First-principles data

compound, symmetry, functional, result
As2CrF, P-1, r2SCAN, Cr 3d PDOS per atom integrated over occupied states 4.5; occupied Cr 3d band centre relative to E_F -2.11 eV; As 4s PDOS per atom integrated over occupied states 1.7; occupied As 4s band centre relative to E_F -10.90 eV; As 4p PDOS per atom integrated over occupied states 3.3; occupied As 4p band centre relative to E_F -2.99 eV
V3TeBr4Cl3, P1, r2SCAN+U+rVV10, Br 4p PDOS per atom integrated over occupied states 5.4; VBM-referenced center of mass of the occupied Br 4p partial DOS -2.84 eV; Cl 3p PDOS per atom integrated over occupied states 5.4; VBM-referenced center of mass of the occupied Cl 3p partial DOS -3.52 eV
Co3Pt5, Cmmm, r2SCAN, Co 3d PDOS per atom integrated over occupied states 7.6; occupied Co 3d band centre relative to E_F -2.73 eV; Pt 5d PDOS per atom integrated over occupied states 9.0; occupied Pt 5d band centre relative to E_F -3.63 eV
Ba6Sn2P, P21/c, r2SCAN, Ba 5p PDOS per atom integrated over occupied states 6.0; VBM-referenced center of mass of the occupied Ba 5p partial DOS -13.90 eV; Sn 5s PDOS per atom integrated over occupied states 1.8; VBM-referenced center of mass of the occupied Sn 5s partial DOS -5.92 eV; Sn 5p PDOS per atom integrated over occupied states 4.3; VBM-referenced center of mass of the occupied Sn 5p partial DOS -0.48 eV
Cs6Br5, C2/m, r2SCAN+rVV10, Cs 5p PDOS per atom integrated over occupied states 6.0; VBM-referenced center of mass of the occupied Cs 5p partial DOS -10.61 eV; Br 4p PDOS per atom integrated over occupied states 5.8; VBM-referenced center of mass of the occupied Br 4p partial DOS -4.59 eV
Ag2Rb2Te4U, C2/m, r2SCAN+rVV10, Rb 4p PDOS per atom integrated over occupied states 6.0; VBM-referenced center of mass of the occupied Rb 4p partial DOS -11.66 eV; Ag 4d PDOS per atom integrated over occupied states 9.9; VBM-referenced center of mass of the occupied Ag 4d partial DOS -4.25 eV; U 6d PDOS per atom integrated over occupied states 2.4; U 5f PDOS per atom integrated over occupied states 3.0
BiO6Sr4, R-3c, r2SCAN, Bi 6s PDOS per atom integrated over occupied states 1.4; VBM-referenced center of mass of the occupied Bi 6s partial DOS -9.47 eV; Bi 6p PDOS per atom integrated over occupied states 1.3; VBM-referenced center of mass of the occupied Bi 6p partial DOS -4.81 eV; O 2p PDOS per atom integrated over occupied states 5.2; VBM-referenced center of mass of the occupied O 2p partial DOS -2.96 eV
GaNiPd3, C2/m, r2SCAN, Ga 4p PDOS per atom integrated over occupied states 2.1; occupied Ga 4p band centre relative to E_F -4.19 eV
BiGeO6Te, P-31c, r2SCAN, O 2p PDOS per atom integrated over occupied states 4.9; VBM-referenced center of mass of the occupied O 2p partial DOS -4.81 eV
KFeUS3, Cmcm, r2SCAN, K 3p PDOS per atom integrated over occupied states 6.0; occupied K 3p band centre relative to E_F -14.71 eV; Fe 3d PDOS per atom integrated over occupied states 6.5; occupied Fe 3d band centre relative to E_F -2.85 eV; U 6d PDOS per atom integrated over occupied states 2.6; U 5f PDOS per atom integrated over occupied states 3.0
CaLaCo, P-3m1, r2SCAN, La 5d PDOS per atom integrated over occupied states 2.4; occupied La 5d band centre relative to E_F -1.66 eV; La 4f PDOS per atom integrated over occupied states 0.1; occupied La 4f band centre relative to E_F -1.61 eV; Co 3d PDOS per atom integrated over occupied states 7.8; occupied Co 3d band centre relative to E_F -2.53 eV
LaFe2Al3, P6/mmm, r2SCAN, La 5d PDOS per atom integrated over occupied states 2.4; occupied La 5d band centre relative to E_F -2.35 eV; La 4f PDOS per atom integrated over occupied states 0.2; occupied La 4f band centre relative to E_F -1.71 eV; Fe 3d PDOS per atom integrated over occupied states 6.7; occupied Fe 3d band centre relative to E_F -2.74 eV